DFT results

[PBEsol] TaNb₂VC₂(112̄0) surface (P3m1, #156), 6.1 Å thick film: γ_surf = 3.5 J m-2
[LDA] Ba₅Sb₄(001) surface (Cmce, #64), 9.0 Å thick film (remark: doubtful: it includes the strain energy of another functional's geometry): γ_surf = 0.5 J m-2
[LDA] LaAgAl₄Ge₂(101̄0) surface (R3̄m, #166), 4.9 Å thick film (remark: doubtful: it includes the strain energy of another functional's geometry): γ_surf = 1.2 J m-2
[PBEsol] Fe₇Co₂(0001) surface (P3̄m1, #164), 21.8 Å thick film: γ_surf = 3.3 J m-2
[r2SCAN] PdAu2 (R-3m), (11-20) surface, 7.1 Å film: γ_surf = 1.3 J m-2
[HSEsol] MgSc₄AgZn₂(112̄0) surface (R3̄m, #166), 11.9 Å thick film (remark: doubtful: it includes the strain energy of another functional's geometry): γ_surf = 1.4 J m-2
[HSE06] BaCaSn(001) surface (Pnma, #62), 14.3 Å thick film: γ_surf = 0.6 J m-2
[HSE06] PdAl(110) surface (P2₁3, #198), 13.7 Å thick film (remark: doubtful: it includes the strain energy of another functional's geometry): γ_surf = 1.9 J m-2